Calculated properties

SG4 gives trigonal SiSn (No. 164) (-1% uniaxial strain parallel to [11-20]) a volume of 26.5 Å³/atom.
BEEF-vdW predicts that tetragonal LaOs2In2B (No. 123) has a volume of 19.2 Å³/atom.
MACE-MPA-0 (machine-learned potential) gives monoclinic Mg2Ge2As3P (No. 5) a volume of 24.7 Å³/atom.
LDA gives tetragonal Au2Ag3 (No. 139) a volume of 16.4 Å³/atom.